compound & symmetry & theory & result \\
\hline
SrPd$_3$As$_2$ & C2/m, monoclinic & DFT (r2SCAN) & density of states at the Fermi energy 0.44 per eV per atom \\
CoFeN$_2$ & R3m, rhombohedral & DFT (r2SCAN) & real part of the relative permittivity at 633 nm 0.23; absorptive part ε$_2$ of the complex permittivity for 633 nm light 22 \\
RbAuPSeS$_2$ & C2/m, monoclinic & hybrid DFT (HSE06) & calculated minimum direct band gap 2.32 eV; calculated E$_{gap}$ with SO coupling 2.21 eV; calculated E$_g$^dir (with SOC) 2.24 eV \\
Fr$_2$KMoCl$_6$ & Fm$\bar{3}$m, cubic & r2SCAN+U+rVV10 & E(VB) − E(VB−1) in the spin channel of the valence-band maximum 0.00 eV \\